methylated amorphous SiO2 (a model of SiOCH), with 2.8 Si-CH3 and 1.4 OH per nm², reaction CH3O3S* + H* → MeSO3H at a full inhibitor layer of methanesulfonic acid (bound by MeSO3H + OH* → CH3SO3* + H2O; 0.7 per nm²), 1.45 nm² cell by r2SCAN+rVV10 (remark: one patch of a glass that a learned potential made; the saddle may be that of another motion; the slab may have a lower form) -> Bader charge of the reacting Si atom at the transition state 3.34 e, Bader charge of the reacting H atom at the transition state 0.61 e